Simulation summary

We ran r²SCAN on tetragonal Ir4PdPt3 (I4/mmm, no. 139) and found that its average DOS within approximately ±0.2 eV of the Fermi level is 1.286 states/eV per atom.

When Cu3Au-type TiPt3 (+2% [111] uniaxial strain) is calculated with HSE06, the average DOS within approximately ±0.2 eV of the Fermi level is 0.202 states/eV per atom, the Fermi-surface average of vF is 3.695 10⁵ m/s, the E_strain is 6.965 meV atom⁻¹ and the uniaxial stress (tension positive) is 7.375 GPa.

When tetragonal FePtP (P4/nmm, no. 129) is calculated with r²SCAN, the average DOS within approximately ±0.2 eV of the Fermi level is 0.697 states/eV per atom.

We ran r²SCAN on tetragonal ScPd5S (P4/mmm, no. 123) (remark: doubtful: the average over energy may be far from the value at the Fermi level itself, and can even change the other way) and found that its average DOS within approximately ±0.2 eV of the Fermi level is 0.461 states/eV per atom.

We ran r2SCAN-L on tetragonal ZrNi2Cu (I4/mmm, no. 139) and found that its average DOS within approximately ±0.2 eV of the Fermi level is 0.431 states/eV per atom and its Fermi-surface average of vF is 4.300 10⁵ m/s.

We ran r²SCAN on orthorhombic ordered W0.5Mo0.5Rh (Pmmm, no. 47) and found that its average DOS within approximately ±0.2 eV of the Fermi level is 0.479 states/eV per atom, its direction-averaged Drude plasma frequency is 7.078 eV and its directionally averaged resistivity–mean free path product is 7.737 10⁻¹⁶ Ω m².

When tetragonal FePd2Cu (P4/mmm, no. 123) is calculated with r2SCAN+rVV10, the average DOS within approximately ±0.2 eV of the Fermi level is 0.567 states/eV per atom, the Fermi-surface average of vF is 5.087 10⁵ m/s, the spin polarization near the Fermi level is -56.12 % and the max. atomic spin moment ms is 3.350 Bohr magnetons.

We ran LDA on rhombohedral SrCu2Al (R-3m, no. 166) and found that its average DOS within approximately ±0.2 eV of the Fermi level is 0.473 states/eV per atom and its Fermi-surface average of vF is 6.449 10⁵ m/s.

We ran r²SCAN on tetragonal Co3Ge (I4/mmm, no. 139) (remark: doubtful) and found that its average DOS within approximately ±0.2 eV of the Fermi level is 0.876 states/eV per atom and its max. atomic spin moment ms is 1.647 Bohr magnetons.

We ran r²SCAN on tetragonal Mg2RhAu4 (I4/mmm, no. 139) and found that its average DOS within approximately ±0.2 eV of the Fermi level is 0.315 states/eV per atom.

When Co3Ge2 (R-3m) is calculated with HSE06 (remark: doubtful: it relaxed to a cell whose proportions differ from the given one's by over 8%), the average DOS within approximately ±0.2 eV of the Fermi level is 0.403 states/eV per atom, the spin polarization near the Fermi level is -35.92 % and the max. atomic spin moment ms is 1.898 Bohr magnetons.

When cubic MgLaAg2 (Fm-3m, no. 225) is calculated with LAK, the average DOS within approximately ±0.2 eV of the Fermi level is 1.007 states/eV per atom and the Fermi-surface average of vF is 3.841 10⁵ m/s.

We ran PBEsol on YAg5Sb (P4/mmm) and found that its average DOS within approximately ±0.2 eV of the Fermi level is 0.518 states/eV per atom.

We ran PBEsol on cubic ordered V3Ge0.5Si0.5 (Pm-3, no. 200) and found that its average DOS within approximately ±0.2 eV of the Fermi level is 1.428 states/eV per atom.

When orthorhombic Ti2Hf2CN3 (Imm2, no. 44) (same cell size and shape as Ti2Nb2CN3) is calculated with OFR2, the average DOS within approximately ±0.2 eV of the Fermi level is 0.312 states/eV per atom.

When Ru7Al (Fm-3m) is calculated with optB88-vdW (remark: doubtful), the average DOS within approximately ±0.2 eV of the Fermi level is 1.206 states/eV per atom.